DFT results

formula & space group & theory & result \\
\hline
BaLaB12 & Fm-3m & DFT (r2SCAN) & cell volume per atom 10.6 A^3/atom \\
ZrNiAl$_{2}$ & Pnma, no. 62 & DFT (r2SCAN) & average Bader charge of Zr 1.34 e; average Bader charge of Ni -3.13 e; average Bader charge of Al 0.89 e \\
Ba$_{2}$CaAu$_{3}$Sn$_{4}$ & P$\bar{4}$m2, no. 115 & DFT (r2SCAN) & Fermi-level DOS including spin-orbit effects 0.44 per eV per atom \\
TaPt$_{2}$Cu & I4/mmm, no. 139 & DFT (r2SCAN) & elastic constant C$_{11}$ 321 GPa; elastic constant C$_{12}$ 243 GPa; elastic constant C$_{13}$ 201 GPa; elastic constant C$_{33}$ 410 GPa; elastic constant C$_{44}$ 109 GPa; elastic constant C$_{66}$ 172 GPa \\
Cs2NaTlCl4 & P2/m & hybrid DFT (HSE06) & theoretical bandgap 4.54 eV \\
CH$_{4}$N$_{8}$O$_{4}$ & Pc, no. 7 & r2SCAN+rVV10 & EFG V$_{zz}$ (C) 1.32 ×10²¹ V/m²; electric field gradient asymmetry η at the carbon nucleus 0.91 \\
SrLa$_{4}$Sb$_{5}$ & Immm, no. 71 & r2SCAN+rVV10 & elastic constant C$_{44}$ 13.4 GPa; elastic constant C$_{55}$ 51.2 GPa; elastic constant C$_{66}$ 13.3 GPa \\
Sc$_{2}$Ni$_{2}$Zn$_{3}$ & C2/m, no. 12 & DFT (r2SCAN) & G-modulus 46.5 GPa; Young's modulus 122 GPa; transverse contraction ratio 0.32; D$_{calc}$ 6.33 g/cm3; bulk modulus (K) 110 GPa; A^U 0.72 \\